DFT results

## orthorhombic SrCuCo2F8 (Cmmm, #65), (010) surface, 10.8 Å thin film
DFT-r2SCAN results
remark: doubtful
surface formation energy: 0.40 J/m^2

## orthorhombic Ga4TeSe3 (Pmn2_1, #31)
rVV10 results
computed largest energy gap near the Fermi level: 0.203 eV
computed occupied-unoccupied gap: 0.203 eV

## orthorhombic ZnGa2SnN4 (Pmm2, #25), neutral N vacancy (next to 2 Ga and 2 Zn), 32-atom simulation cell, with respect to the elemental phases
r2SCAN+rVV10 results
remark: doubtful: it includes the strain energy of another functional's geometry
E_form: 2.73 eV

## monoclinic In5Se (Cm, #8), (010) surface, 3.8 Å thin film
DFT-r2SCAN results
remark: doubtful: the cells may differ in a second way, such as a distortion that only some of them made, so their differences needn't come from the stated change
electron work function: 4.25 eV

## rhombohedral Sr3Bi2 (R-3c, #167), (10-11) surface, 10.4 Å thin film
PBEsol+D3(BJ) results
electron affinity χ: 2.87 eV

## trigonal Sc2GaF9 (P-3m1, #164)
DFT (LDA) results
remark: doubtful
reciprocal of the direction-averaged inverse hole effective mass: 3.116 mₑ

## trigonal Ba3NbFe2O9 (P-3m1, #164), neutral Fe vacancy, 30-atom simulation cell, with respect to the elemental phases
DFT-r2SCAN results
remark: doubtful
E_form: 5.17 eV

## rock-salt GaN (Fm-3m), Eu substituting for Ga, 1 in 27
N12 results
cell spin magnetic moment: 6 Bohr magnetons
largest local magnetic moment (spin contribution): 6.128 Bohr magnetons